compound	symmetry	case	functional	remark	result
an O vacancy near the interface of orthorhombic Hf0.5Zr0.5O2(100) on amorphous Al2O3	-	5.1 Å into the amorphous Al2O3 from interface 2, at a site bonded to 3 Al	HSE06 hybrid DFT	one site in one model; a lower structure may be missing; this method missed its lab check	effective electron correlation energy, U_eff, of the defect in charge state +1 -0.22 eV
Al₃InP₄	P4̄3m, #215	cerium substitutional on indium, ordered alloy	HSE06 hybrid DFT	less sure for a partly filled d or f shell; a charge may not be stable; the host's gap may be too narrow; not checked against measurements	(+/0) charge transition level above the VBM 0.01 eV; (+/0) charge transition level below the CBM 2.39 eV
gas-phase dissociation YEt2(NH2) → YEt(NH2) + C2H5	-	-	ωB97M-V//ωB97X-D3(BJ)	not checked against measurements	bond dissociation energy at 0 K 2.81 eV
In-Ga-Zn oxide (amorphous, 2:3:1 metal atomic ratio)	-	Ga atom (bonded to 4 O; 2.73 Å from the defect) at interstitial H (charge -1; as H on metal; nearest metals In at 1.9 Å, In at 2.0 Å, Ga at 2.7 Å, In at 3.1 Å and Zn at 3.2 Å)	HSE06 on r2SCAN geometries	such values missed their lab check; a learned potential made the glass; usually not the lowest form at this charge; includes a lasting rearrangement of the glass	⁷¹Ga quadrupole coupling constant (C_Q) 15.9 MHz
O adsorbed on clean Pd(111), coverage 5.1 nm⁻²	-	removal of one surface atom as Pd(g), 0.79 nm² supercell	rev-vdW-DF2//r2SCAN+rVV10	not checked against measurements; a rebuilt layer, which a real surface needn't reach; an upper bound; its electronic state is in doubt; r2SCAN+rVV10's magnetism here may be an artefact	ΔE_removal at the most favorable site found, with any ligands drawn from the surface 4.78 eV
AlInP₂	P4̄m2, #115	antimony substitutional on phosphorus	r2SCAN meta-GGA	-	number of unpaired spins in charge state +1 1; number of unpaired spins in charge state 0 0.0; local magnetic moment on the Sb atom in charge state +1, within its PAW sphere 0.17 μB
Ga₂O₃ with an amorphous structure	-	Ga atom (bonded to 5 O; 2.87 Å from the defect) at interstitial H (charge -1; as H on metal; nearest metals Ga at 1.6 Å, Ga at 2.0 Å, Ga at 2.7 Å, Ga at 2.9 Å and Ga at 2.9 Å)	LAK on r2SCAN geometries	such values missed their lab check; a learned potential made the glass; usually not the lowest form at this charge	⁷¹Ga quadrupole coupling constant (C_Q) 17.0 MHz
Pca2_1 Hf₀.₅Zr₀.₅O₂ (100) slab in vacuum (6 cation layers)	-	polar direction c, Hf and Zr on alternate planes, 1×2 cell, adsorbate-free, 2 Dy on the Hf sublattice with 1 O vacancy per 51 Å² cell, dopants in the innermost layers	PBEsol on r2SCAN+rVV10 geometries	not checked against measurements; the doped film is only metastable; includes a rearrangement of a face	incorporation energy per Dy dopant from C-type Dy₂O₃, with monoclinic HfO₂ as by-product 0.499 eV per Dy
neodymium-doped ZrO₂, antipolar orthorhombic phase (Pbca), 6.25% of cation sites doped, 1.56% of oxygen sites vacant as compensation	-	in-plane cell vectors of the polar phase's (111) plane scaled by 0% biaxial strain, own orientation of lowest energy, one special quasi-random Zr₃₀Nd₂O₆₃ cell	HSE06 on r2SCAN+rVV10 geometries	not checked against measurements	ΔE vs. polar Pca21 film -1.3 meV per formula unit
zincblende SiGe	-	vanadium interstitial, an ordered alloy, charge 0, spin 1/2, about C3v symmetry, nucleus: Si with 4 Ge at 2.40 Å, 9.93 Å from the atom with the most spin, mean of 3 alike	r2SCAN on HSE06 geometries	the ground state is unsure; the isotropic part lacks core polarization	²⁹Si Fermi contact term 5.81 MHz; anisotropic ²⁹Si hyperfine constant b (A∥ = a + 2b) -0.23 MHz
elemental silicon (Si)	-	silicon self-interstitial, spin-polarized, total moment 0 μB at charge state 0 and 1 μB at charge state -1	DD-r2SCAN	from an extrapolated curve; such barriers missed their lab check, and real ones can be far lower	classical e⁻ capture barrier (CCD curve crossing, q_initial = 0) 0.01 eV
Si2N2O	Cmc21	sinoite structure, axes c < b < a, in shear on (100) along [001], other stresses relaxed	r2SCAN meta-GGA	-	linear-elastic shear modulus 64 GPa
Al(CH₃)₃ adsorbed on Al-terminated RuAl(100) precovered with 3.1 (Cp) per nm²	-	supercell area of 1.61 nm²	optB88-vdW//rev-vdW-DF2	the same calculation in rev-vdW-DF2 missed its lab check on clean surfaces	adsorption energy (negative values indicate binding) -0.81 eV
Mn2/Mo(110)	-	lowest total energy among the structures sampled, no cluster-surface reaction	r2SCAN+rVV10	this method missed its lab check	energy released per atom when isolated adatoms aggregate into the cluster (positive if exothermic) 0.09 eV; energy to remove one atom from the cluster as an isolated adatom 0.19 eV; E_bind per atom, free-atom reference (positive = stable) 3.41 eV
amorphous Ga-Zn oxide (Ga:Zn = 5:1)	-	O atom (bonded to 2 Ga and 2 Zn; to 2 Ga and 1 Zn without the defect; 2.67 Å from the defect) at interstitial H (charge -1; as a hydroxyl; nearest metals Ga at 2.3 Å, Ga at 2.6 Å, Ga at 2.7 Å, Zn at 3.0 Å and Ga at 3.2 Å)	r2SCAN meta-GGA	not checked against measurements; a learned potential made the glass; metals trap two of the electrons; includes a lasting rearrangement of the glass; without the cell's charged background, about 0.2 eV higher per unit of positive charge; with the core hole its sign may differ	initial-state O 1s core-level shift (CLS) from the mean O binding energy in the defect-free film -0.42 eV; O 1s binding energy shift without final-state effects, relative to the same atom in the absence of the defect 0.22 eV
low-cristobalite SiO₂(101) with 4.9 NH₂ per square nanometre	-	etch step (*O)3SiF + HF(g) → (*O)2SiF2 + *OH (HF breaking the Si-O back bond, with a neighbouring group of the surface as the proton's relay), cell area 1.63 nm²	transition-state theory on r2SCAN+rVV10	this method missed its lab check on barriers; the surface is metastable, as it has a lower form	base-10 logarithm of the reaction rate in s⁻¹ per unoccupied site, starting from the gaseous reactant at 1 Torr and 250 °C -1.9; base-10 logarithm of the reaction rate in s⁻¹ per unoccupied site, starting from the gaseous reactant at 1 Torr and 600 °C -0.3; log10 of the rate constant in s⁻¹ for reaction from the adsorbed state at 25 °C -5.6; log10 of the rate constant in s⁻¹ for reaction from the adsorbed state at 250 °C 2.0; log10 of the rate constant in s⁻¹ for reaction from the adsorbed state at 600 °C 6.1
SiH₃Cl* dissociation to SiH₃* + Cl* on the Ru/Si termination of CsCl-type RuSi(110), O-precovered at 13.4 nm⁻²	-	supercell area of 0.97 nm²	RPBE//rev-vdW-DF2	the surface itself rearranges; the layer rearranges into a lower form than its reference; it may split as it lands; the layer has a lower arrangement that the search missed; the barrier may be too high, as the path starts above the reactants' lowest state; counts from the reactant's rearranged layer; the top may be too high, as its layer is in a higher form than the reactant's; may include a further rebuilding of the surface; the reactant is unbound in this method, so this means little	E_a from the adsorbed reactant 3.09 eV
ZB Al₀.₇₅Sc₀.₂₅N containing 4.17% calcium and 4.17% silicon (cation basis)	-	σ = 0, single SQS configuration, Al₃₂Sc₁₂Si₂Ca₂N₄₈	r2SCAN+rVV10	not checked against measurements	relative energy (wurtzite phase = 0) 125.1 meV per formula unit
[V(C₂H₄O₂)(OH)(H₂O)₄]2+ cation in aqueous media	-	octahedral, triplet, ligand bound by 1 carboxyl O, protonated at carboxyl O; ligand, in any protonation state: acetate	ωB97M-V/SMD//B3LYP-D4 with no outer waters	-	V–O(carboxyl) Wiberg bond index 0.37; V–hydroxido Wiberg BO 0.78; lowest V–O(H2O) WBI 0.30; greatest V–O_w Wiberg index among the water ligands 0.34
a-In-Zn-O (cation ratio In:Zn = 1:2)	-	O atom (bonded to 2 In and 2 Zn; 2.79 Å from the defect) at an O vacancy with two H 4.3 Å away (charge 0; as two H on metals; the missing O was bonded to 4 In; the metals nearest to the vacant site are In at 2.2 Å, In at 2.7 Å, In at 2.7 Å, In at 2.9 Å and Zn at 3.0 Å)	HSE06 on r2SCAN geometries	such values missed their lab check; a learned potential made the glass; includes a lasting rearrangement of the glass	NQCC C_Q for ¹⁷O -1.80 MHz
bare (001) surface of monoclinic HfO₂	-	surface Hf atom (bonded to 6 O; 0.9 Å below the adsorbate-free surface's top heavy atom) beside reacted iPrOH (split into C3H7O (on Hf) and H (on O)), at a coverage of 0.95/nm²	HSE06 ΔSCF on r2SCAN+rVV10 geometries	its lab check passed, but had no case like this; the surface is metastable, as it has a lower form; other products may be lower; less sure for a transition metal in a compound	ΔBE(Hf 4f7/2) vs. the substrate peak 0.10 eV
tungsten silicide (WSi₂)	I4/mmm, #139	vacancy-mediated yttrium diffusion, on the W sublattice, in a pair with one W vacancy	RPBE on r2SCAN geometries	the same calculation in r2SCAN missed its lab check; may not be converged with the cell's size; an upper bound	diffusion activation energy at constant vacancy concentration 5.49 eV
InAlP₂:C (space group P-4m2) with C substituting 1.56% of P, [C_P] = 3.4×10²⁰ cm⁻³	-	ordered alloy host at its undoped r2SCAN lattice constants, with a periodic neutral impurity array	r2SCAN meta-GGA	not checked against measurements	mean Δa/a_0 (free cell) -0.243 %; strain along the c axis if the cell were allowed to relax -0.104 %; fractional change in lattice spacing normal to c if the supercell were relaxed -0.312 %; dopant-induced linear strain normalized to dopant density -7.14 Å^3; calculated ΔE_g from dopant-induced strain only -0.020 eV
Al2O3	-	recoiling Al atom, corundum structure, bonded to 6 O, 190-atom cell at 0 K, kicked along [0.22 -0.47 0.25 1], 41° from pointing at a bonded neighbour, on a line that passes 0.7 Å from the Al atom 2.6 Å ahead, one trajectory after a recoil of 39.1 eV	r2SCAN molecular dynamics	-	time at which the potential energy reaches its maximum 45.2 fs; distance of the primary knock-on atom (PKA) from its initial position when the potential energy is highest 1.81 angstrom; d_min(Al–Al) reached in the cell 1.49 angstrom; shortest Al-O interatomic distance in the supercell during the trajectory 1.37 angstrom; d_min(O–O) reached in the cell 2.08 angstrom
In-Ga-Zn oxide (amorphous, 3:1:1 metal atomic ratio)	-	In atom (bonded to 6 O; 3.60 Å from the defect) at interstitial H (charge -1; as H on metal; nearest metals Zn at 1.6 Å, In at 2.0 Å, In at 2.7 Å, Ga at 3.1 Å and In at 3.4 Å)	r2SCAN meta-GGA	such values missed their lab check, which had only other elements; a learned potential made the glass; usually not the lowest form at this charge	¹¹⁵In quadrupole coupling C_Q (eQV_zz/h) 129 MHz; EFG tensor asymmetry 0.82
(001)-oriented polar orthorhombic ZrO₂ (space group Pca2_1) between short-circuited (110)-oriented molybdenum electrodes	-	8 cation planes thick, bcc Mo strained to fit the film, abrupt single-domain model, polarization counted from cubic fluorite, with 1/2 O removed for each outermost cation at its top interface, polarized toward the top interface	r2SCAN+rVV10	not checked against measurements; includes any change in the interface's reconstruction	uncorrected oxygen removal energy at the stoichiometric interface with respect to O₂ at 0 K 4.66 eV per O removed
columbium (Nb)	-	substitutional beryllium dopant	DFT (PBEsol)	this method makes the host too soft in shear; a doubtful electronic state; this method missed its lab check	ΔE^f (hydrostatic, ΔV/V_0 = -1.5%) -125 meV; ΔE^f (hydrostatic, ΔV/V_0 = +1.5%) 116 meV; E_f(ε) − E_f(0) for biaxial strain ε = -2% in the (110) plane -116 meV; E_f(ε) − E_f(0) for biaxial strain ε = +2% in the (110) plane 62 meV; formation energy relative to the unstrained crystal at -1% strain under [100] uniaxial stress -31 meV; formation energy relative to the unstrained crystal at +1% strain under [100] uniaxial stress 18 meV
ZnInGaO4	R3m	As on Ga's site, ordered model, neutral, 1e20 defects/cm³	r2SCAN + T-matrix and Boltzmann transport	this method missed its lab check; the real, disordered material conducts heat much less well; rough, as an atom is too loosely held to be harmonic	average defect scattering rate of 0.5 THz phonons from the force-constant difference alone 0.088 ns⁻¹; average defect scattering rate of 1 THz phonons from the force-constant difference alone 2.2 ns⁻¹; average defect scattering rate of 1.5 THz phonons from the force-constant difference alone 38 ns⁻¹
Rh(CH₂CHCH₂)(CO)₂···PH₃ precursor complex on the gas-phase oxidative-addition pathway to RhH(CH₂CHCH₂)(PH₂)(CO)₂	-	S = 0	PBE0-D3(BJ)//ωB97X-D3(BJ)	not checked against measurements	relative enthalpy ΔH at 298 K (isolated reactants taken as zero) -46.5 kJ/mol
gaseous Ru(OH)2F3	-	-	PBE0-D3(BJ)//ωB97X-D3(BJ)	-	energy of the quartet relative to the doublet 13.6 kJ/mol
bare ruthenium (0001) substrate	-	band of the symmetric Ru-O stretch of O bonded to C and three Ru (mixed with the motion of the slab's own bonds; skeletal bend at Ru bonded to O and 9 Ru; one mode per cell) at the reacting site before the step OMe* → O* + CH3* (earlier: OMe is adsorbed alone), 1.0 nm² surface cell	rev-vdW-DF2	-	mean length of the bonds involved in the stretch 2.153 angstrom
CdS	P63mc	wurtzite structure, in shear on (10-10) along [-12-10], other stresses relaxed	RPBE	-	true shear stress τ at γ = 1.4% 0.24 GPa; true shear stress τ at γ = 3.5% 0.59 GPa; true shear stress τ at γ = 7% 1.15 GPa; true shear stress τ at γ = 10.5% 1.67 GPa; true shear stress τ at γ = 14% 2.12 GPa; true shear stress τ at γ = 17.5% 2.50 GPa